| formula | system | functional | net spin moment of the cell [μB] | largest spin moment on one atom [μB] |
|---|---|---|---|---|
| β-gallium(II) selenide | point defect Nb<sub>Ga</sub>, 1 in 16 | rMS-RPBEl | 2 | 1.329 |